| Crystal | Space group | Functional | Theoretical lowest direct bandgap [eV] |
|---|---|---|---|
| RbNaZnO2 | I4mm | GW (G₀W₀@HSE06) | 4.248 |
| HfZrTiS6 | No. 156 | HSE06+D3(BJ) | 1.095 |